{"formula": "RbMgScCl6", "sg": "P-31c", "xc": "r2SCAN+rVV10", "occupation n_4p per Rb atom": 6.0, "normalized first moment of the occupied Rb 4p projected density of states about the VBM [eV]": -8.08, "occupation n_3d per Sc atom": 1.5, "occupation n_3p per Cl atom": 5.6, "normalized first moment of the occupied Cl 3p projected density of states about the VBM [eV]": -1.12}
{"formula": "Rb₂K₂IrO₄", "sg": "C2/m", "xc": "HSE06", "calculated E_g [eV]": 2.34}
{"formula": "Ca₂Pd₄Ga₃Si", "sg": "P4̄m2", "xc": "r2SCAN", "bare intraband plasma frequency ħω_p [eV]": 4.59, "smallest principal Drude plasma energy ħω_p [eV]": 3.86, "position of the lowest plasmon resonance [eV]": 12.94, "plasmonic figure of merit −ε′/ε″ at 633 nm": 1.1, "solar absorptance α_s (opaque) [%]": 29, "luminous transmittance of a 10 nm thick film [%]": 35}
{"formula": "TaPt6Zn", "sg": "P4/mmm", "xc": "r2SCAN", "DOS at E_F with SOC [per eV per atom]": 0.49, "cohesion energy calculated with SO coupling [eV/atom]": 5.60}
{"formula": "Ba₈P₄OF₂", "sg": "I4/mmm", "xc": "r2SCAN+rVV10", "hole effective mass in the ab plane [mₑ]": 0.43, "m_h* along c [mₑ]": 2.5}
{"formula": "Ca₃Zn₃Si", "sg": "C2/m", "xc": "r2SCAN", "elastic stiffness constant C46 [GPa]": 2.3}
{"formula": "BaBi₃Fe₃TiO₁₂", "sg": "R3", "xc": "r2SCAN+U", "ΔE to next VB (same spin) [eV]": 0.00}
{"formula": "Sc₄Ni₃Cu₂", "sg": "C2/m", "xc": "r2SCAN", "Fermi-level DOS projected onto Sc 3d orbitals (per eV per Sc atom)": 0.77, "Fermi-level DOS projected onto Ni 3d orbitals (per eV per Ni atom)": 0.42, "Fermi-level DOS projected onto Cu 3d orbitals (per eV per Cu atom)": 0.11}